A neutral vacant Br site (Va_Br) in PdTl2Br4 (P4/mmm) (supercell of 28 atoms) was studied in DSH, where its calculated HOMO-LUMO gap equals 2.780 eV, its total spin magnetic moment of the cell equals 1 μB and its largest local spin magnetic moment μ_spin equals 0.764 μB.
An As substitutional on Al (As_Al) in β-TiAl2O5 (1 out of 12) was studied in DFT-PBEsol, where its calculated HOMO-LUMO gap equals 1.470 eV.
Within DFT-HSE06, a Tl substitutional on Hg (Tl_Hg) (2-fold site) in Hg3PI3 (Pm) (1 out of 12) is found to have a calculated HOMO-LUMO gap of 0.693 eV, a total spin magnetic moment of the cell of 1 μB and a largest local spin magnetic moment μ_spin of 0.228 μB.
Within DFT-r2SCAN, In substituting for Hg (site 1 of 3) in CdHgTe2 (Pm) (1 in 6) is found to have a calculated HOMO-LUMO gap of 0.000 eV.
A P substitutional on Ga (P_Ga) (6-fold site) in monoclinic Ga2O3 (1 out of 16) was studied in DFT-HSE06, where its calculated HOMO-LUMO gap equals 2.214 eV.
Ge substituting for Sb (next to 3 Ga and 1 In) in InGa3PSb3 (P1) (1 in 12) was studied in DFT-HSE06, where its calculated HOMO-LUMO gap equals 0.000 eV.
An As substitutional on Te (As_Te) (5-fold site) in PtNa2Te2 (Cmc21) (1 out of 12) was studied in DD-PBE0, where its calculated HOMO-LUMO gap equals 0.561 eV, its total spin magnetic moment of the cell equals 1 μB and its largest local spin magnetic moment μ_spin equals 0.277 μB.
Within B3LYP, a neutral vacant Na site (Va_Na) (site 2 of 2) in Na3Sr2CaSb2Bi (Amm2) (supercell of 36 atoms) is found to have a calculated HOMO-LUMO gap of 0.000 eV.
Within mBJ, neutral H at an interstitial site (H_i) in Fe3Ti2Sb2 (R3m) (supercell of 28 atoms) (remark: doubtful: the run may have ended in a false, metastable or unconverged electronic or spin state) is found to have a calculated HOMO-LUMO gap of 0.000 eV.
Within DFT-PBEsol, a Si substitutional on N (Si_N) (site 1 of 3) in Ga5InN3As3 (P3m1) (1 out of 12) (remark: doubtful: the moment doesn't fit the electron count, so bands are partly filled on this k-mesh) is found to have a calculated HOMO-LUMO gap of 0.000 eV.
A neutral As-on-Zn antisite in FrZnAs (P63/mmc) (24-atom cell) was studied in DFT-HSE06 (remark: doubtful: the moment doesn't fit the electron count, so bands are partly filled on this k-mesh), where its calculated HOMO-LUMO gap equals 0.000 eV, its total spin magnetic moment of the cell equals 0.500 μB and its largest local spin magnetic moment μ_spin equals 0.060 μB.
A neutral Al-on-P antisite defect (Al_P) (site 2 of 2) in Al5GaN4P2 (Cm) (supercell of 24 atoms) was studied in DD-r2SCANH, where its calculated HOMO-LUMO gap equals 0.000 eV.